Simulation summary

Cu1 Gd2 O4 Tl1 (space group P2_1/m, no. 11) was studied in r²SCAN+U+rVV10, where its incompressibility equals 51 GPa. Ag2 O9 S2 (space group I4_1md, no. 109) was studied in DFT (r2SCAN), where its incompressibility equals 18 GPa. Within DFT (r2SCAN), CsSc2Zr2N5 (space group R-3m) is found to have an incompressibility of 156 GPa. Within DFT (r2SCAN), MgV10Cu7 (space group C2/m) is found to have an incompressibility of 141 GPa. Within DFT (r2SCAN), Nb7Sb (space group I4/mmm) is found to have an incompressibility of 170 GPa. Nb4 O14 Rh3 (space group P4_2/mnm, no. 136) was studied in DFT (r2SCAN), where its incompressibility equals 238 GPa. Within DFT (r2SCAN), Ba4 F17 Y3 (space group R-3, no. 148) is found to have an incompressibility of 85 GPa. Bi2 Ca5 O2 (space group Imma, no. 74) was studied in DFT (r2SCAN), where its incompressibility equals 50 GPa. Mo1 Pt3 (space group C2/m, no. 12) was studied in DFT (r2SCAN), where its incompressibility equals 288 GPa. C5 Lu2 N10 Th1 (space group Pmmm, no. 47) was studied in DFT (r2SCAN), where its incompressibility equals 94 GPa. Within r²SCAN+U, Mo1 O4 Pt1 (space group I-4, no. 82) is found to have an incompressibility of 27 GPa. Within DFT (r2SCAN), Ga2 Ge1 O5 (space group P-6, no. 174) is found to have an incompressibility of 105 GPa. Bi4 Ca1 O13 Si3 (space group P6_3, no. 173) was studied in DFT (r2SCAN), where its incompressibility equals 83 GPa. Hf3 P4 Sc1 (space group Pm-3m, no. 221) was studied in r²SCAN+rVV10, where its incompressibility equals 143 GPa. Ag24 Al6 F48 Gd1 In1 (space group P1, no. 1) was studied in DFT (r2SCAN), where its incompressibility equals 58 GPa. MgZr2N3 (space group I4/mmm) was studied in DFT (r2SCAN), where its incompressibility equals 232 GPa.